First-principles data

| crystal | symmetry | case | functional | result |
|---|---|---|---|---|
| MnCoZn2(100) surface | I4/mmm | 3.6 Å thick film | PBEsol+DMFT | maximum long-time d-shell magnetic moment in the paramagnetic phase 3.721 Bohr magnetons; highest instantaneous on-site magnetic moment of the d electrons 3.805 Bohr magnetons |
| Ca5Ag4Zn | - | (101) film, about 7 Å thick ({510} on the underlying cubic axes) | hybrid DFT (HSE06) | E_vac − EF 3.17 eV |
| In8Bi7P | Imm2 | - | DFT-PBEsol | atomic volume 38.3 A^3/atom |
| TlAlMo2O8 | P-3m1 | - | r²SCAN0 | theoretical largest spacing between adjacent energy levels near the Fermi level 6.248 eV; theoretical energy separation between the highest filled and lowest empty states 6.248 eV |